Computed values

K2VMnF6 (space group Fm-3m, no. 225) was studied in DFT (r2SCAN), where its electron effective mass equals 0.54 m₀. MgRu2B2 (space group P4/mbm) was studied in DFT-PBEsol, where its enthalpy of formation equals -0.26 eV per atom. Within vdW-DF2, delafossite PdCoO2 (space group R-3m, no. 166) is found to have a cell volume per atom of 11.4 Å3/atom. Within LAK, Mg6AlSn (space group P4/mmm) is found to have a cell volume per atom of 21.4 Å3/atom. Within PBEsol+U, anti-CdI2-type dititanium oxide (space group P-3m1, no. 164) is found to have a frequency of the lowest Γ-point optical mode (negative values denote imaginary frequencies) of 176.6 1/cm. In3AlN3As (space group Cm, no. 8) (lattice parameters set to Ga3AlN3As values) was studied in DFT-PBEsol, where its DOS near EF (about ±0.2 eV) equals 0.112 states/eV per atom. Zn2PtAg (space group P4/mmm, no. 123) was studied in DFT (r2SCAN) (remark: doubtful), where its average vF equals 11.02 10⁵ m/s. TiTa4 (space group R-3m) (-1.2% biaxial strain in the (0001) plane) was studied in HISS (remark: without LO-TO splitting), where its ω_max(Γ) equals 191 1/cm.